Computed values

| compound | case | functional | remark | basal-plane static dielectric constant at fixed strain | static dielectric constant along c at fixed strain |
|---|---|---|---|---|---|
| Li/Sc co-substituted wurtzite ZnO with cation-site fractions of 4.17% Li and 4.17% Sc | no applied stress, one SQS realization with cell contents Zn₄₄Li₂Sc₂O₄₈ | r2SCAN+rVV10 | not checked against measurements | 8.59 | 9.65 |